Computed values

r2SCANh predicts that Ba₃PbHf₂O₉ (P3̄m1) has a net spin moment of 0.00 μB/atom.